transition-state theory on r2SCAN+rVV10 predicts that the reaction Si-Si + H2 → Si-H + H-Si of one molecule with one Si-Si bond in x = 1.75 composition of a-SiOₓ modeled by Si₄₀O₇₀ (at one 2.33 Å bond picked for a low transition state and as typical, with the attacked Si bonded to 3 O and 1 Si, and the leaving Si to 2 O and 2 Si at angles of 103°, 113° and 114° to the bond) (remark: not checked against measurements; the glass is a bond-switching model; other bonds change too; no tunnelling or back reaction) has a log10 of the pre-exponential factor in s⁻¹ at 900 °C, including the zero-point contribution of 9.3. r2SCAN predicts that an ordered alloy with Ir on 1 of 16 Mo sites in Mo in Im-3m (neutral Mo15Ir cell of symmetry Pm-3m, in tension along [100], other stresses relaxed) has a strain perpendicular to both the pulling direction and [010] at 1% axial extension of -0.3 %, a strain perpendicular to both the pulling direction and [010] at 2.5% axial extension of -0.7 %, a strain perpendicular to both the pulling direction and [010] at 5% axial extension of -1.3 %, a strain perpendicular to both the pulling direction and [010] at 7.5% axial extension of -2.0 %, a strain perpendicular to both the pulling direction and [010] at 10% axial extension of -2.8 % and a strain perpendicular to both the pulling direction and [010] at 11.2% axial extension of -3.2 %. ωB97X-D3(BJ) predicts that gaseous Co(EtCp)F⁻ (triplet, anion of: (ethylcyclopentadienyl)fluorocobalt) has a shortest Co–C bond length (central atom to ligand) of 2.182 Å, a longest Co(center)–C(ligand) distance of 2.204 Å, a d(Co–F) of 1.863 Å and a EtCp-Co-F angle of 177 degrees. rev-vdW-DF2 gives the reaction AlH2(iPr-amd)* → AlH(iPr-amd)* + H* on Al/Cu-terminated θ-CuAl2(101) (iPr-amd: N,N'-diisopropylacetamidinate) (remark: this method missed its lab check) an ETS − EIS, with the adsorbed reactant as initial state of 0.23 eV and an ETS relative to the gas-phase reactant of -1.14 eV. transition-state theory on PBEsol with r2SCAN+rVV10's prefactor predicts that a single Co atom adsorbed on the Cu(110) surface at a biaxial tensile strain of 1.5% (remark: not checked against measurements; the adatom is metastable, as it's lower once it enters or rearranges the surface) has a single-path hopping rate in the most favourable direction at 25 °C of 3.9e+06 s⁻¹, a single-path hopping rate in the most favourable direction at 100 °C of 5.7e+07 s⁻¹, a single-path hopping rate in the most favourable direction at 250 °C of 1.2e+09 s⁻¹ and a single-path hopping rate in the most favourable direction at 400 °C of 6.7e+09 s⁻¹. r2SCAN+rVV10 gives OH-covered m-ZrO₂(001) with 7.5 nm⁻² bridge-bonded OH, after one-for-one Br-for-OH exchange of 3.7 OH nm⁻² (1.07 nm² cell) a valence band edge of the top half of the slab, referenced to the vacuum level of -7.22 eV and a conduction band edge of the slab's upper half on the absolute (vacuum) scale of -3.65 eV. HSE06 on r2SCAN geometries gives a Zn atom (bonded to 5 O; 2.35 Å from the defect) at interstitial H (charge -1; as a hydroxyl; nearest metals Zn at 2.2 Å, Zn at 2.4 Å, Zn at 2.5 Å, In at 3.0 Å and In at 3.1 Å) in a-In–Ga–Zn–O with cation ratio In:Ga:Zn = 3:2:1 (remark: such values missed their lab check; a learned potential made the glass; the structure isn't a minimum in HSE06; it may ionize in a larger cell; metals trap two of the electrons, and in HSE06 such forms are almost never as stable as charge +1) a ⁶⁷Zn quadrupolar coupling constant C_Q of 16.1 MHz. r2SCAN+rVV10 predicts that one Ne atom in a-Zr₂Al₂O₇ (at one cell's bottleneck, in a ring of 4 Al, 2 Zr and 6 O atoms, centred 1.69 Å from the nearest atom of the undisturbed glass, closest contact Ne to O 2.23 Å) (remark: not checked against measurements; a learned potential made the glass; bonds of the glass change) has a permeation energy barrier ΔE_perm (top of the easiest pathway through the glass, with the free gas as zero) of 2.51 eV, an energy barrier for diffusion along the easiest path through the glass (highest point minus lowest-energy site) of 1.65 eV and a zero-point energy (ZPE) correction to the energy barrier for permeation of 0.04 eV. LAK on r2SCAN geometries predicts that an O atom (bonded to 3 Ga; 3.49 Å from the defect) at an O vacancy (charge +2; the missing O was bonded to 2 Ga; nearest metals Ga at 1.9 Å, Ga at 2.7 Å, Ga at 2.8 Å, In at 2.8 Å and Ga at 3.1 Å) in In-Ga-O in the amorphous phase (In:Ga at. ratio 1:2) (remark: such values missed their lab check; a learned potential made the glass) has a ¹⁷O quadrupole coupling constant (C_Q) of 3.64 MHz. PBEsol ΔSCF on r2SCAN geometries predicts that the complex formed by the yttrium vacancy and silicon substituting for yttrium in cubic yttrium oxide in Ia3̄ (charge -2, on the Y site with 6 O at 2.25 to 2.33 Å, atom: O with 1 Si at 1.64 Å and 2 Y at 2.43 to 2.46 Å, 1.6 Å from the defect) (remark: such values missed their lab check) has an O 1s core-level binding energy shift from the defect-free crystal of -0.07 eV. r2SCAN on r2SCAN+rVV10 geometries gives reacted GaEt3 (split into C2H5Ga (on Ir) and 2 × C2H5 (on Ir)) on adsorbate-free Ir(111) (coverage 0.98 per nm²) (remark: other products may be lower) a work function of the adsorbate-covered surface of 4.54 eV. HISS predicts that the complex formed by hydrogen in an interstitial position and the hafnium vacancy in monoclinic hafnium oxide in P2₁/c (net spin 0 μB at charge +1 and 1 μB at charge 0, in a metastable form at charge +1) (remark: may be a broken-symmetry spin state) has a total mass-weighted distortion ΔQ (+1/0) of 3.65 amu^½ Å and a max. atomic displacement, +1/0 of 0.16 Å. r2SCAN ΔSCF gives an Al atom (bonded to 4 O at 1.78 to 1.90 Å and 1 N at 1.95 Å; 2.4 Å into the amorphous Al2O3 from the electrode's outer plane) in a stack of amorphous Al₂O₃ sandwiched between TaN(001) electrodes (remark: atoms' shifts narrowly missed their lab check; one small model of the interface; the stack has a lower, rebuilt form; the shift's zero is unsure by a few tenths of an eV; the frozen core made Al's shifts 12% off in test molecules) a core-level shift (CLS) of Al 2p from its mean binding energy in amorphous Al₂O₃ between 3 and 5.5 Å from the metal of -0.23 eV. PBE0-D3(BJ)/SMD//B3LYP-D4 with 12 explicit outer waters predicts that the reaction [V(H₂O)₆]³⁺ + C₂H₆O₇P₂²⁻ ⇌ [V(C₂H₆O₇P₂)(H₂O)₄]⁺ + 2 H₂O in aqueous solution (ligand, in any protonation state: 1-hydroxyethane-1,1-diphosphonate) (remark: the same calculation in ωB97M-V/SMD missed its lab check; the method's mean absolute error on like measurements is 3.3 log units) has a decadic logarithm of the complexation constant at 25 °C of 10.6. PBEsol gives the band of the bend of OH bonded to Si (the 3rd highest in wavenumber of 6 such; one mode per cell) at the reacting site before the step Si-O-H* + HfCl4 → Si-O-HfCl3* + HCl (earlier: SiCl4 binds at O-H and loses Cl as HCl, then H2O replaces the grafted group's Cl with OH, releasing HCl (three times)) on α-cristobalite SiO₂(101) surface with 4.9 single silanol groups per nm² (1.6 nm² cell) (remark: such values missed their lab check in r2SCAN+rVV10) a vibrational frequency in the harmonic approximation of 1039 cm⁻¹. ωB97M-V/C-PCM//B3LYP-D4 predicts that acid hydrolysis of the Al–N bond in the AlN cluster model AlCl₂(H₂O)-NH₂ by aqueous H₃O⁺ (3 further explicit waters, etchant at 1 mol/L, hydrolysis) (remark: this method missed its lab check; includes the metal's uptake of water; the metal may hold too few waters) has a ΔGRC relative to isolated reactants (T = 25 °C) of -31.5 kJ mol⁻¹, a TS ΔG relative to infinitely separated reactants, Al-N cleavage and H transfer, 25 °C of 30.4 kJ mol⁻¹ and a G(product complex) − G(separated reactants) at 25 °C of -17.9 kJ mol⁻¹.